First-principles data

| Formula | Symmetry | Functional | Bulk modulus B0 [GPa] |
|---|---|---|---|
| tetragonal strontium silver germanide (SrAg3Ge) | P4/nmm, tetragonal | r²SCAN | 63 |
| tetragonal La2Sc2Si2O | I4/mmm, tetragonal | r²SCAN | 82 |
| AuSn2Se | R-3m | r2SCAN+rVV10 | 68 |
| MnAu2Zn | Fm-3m | r²SCAN | 126 |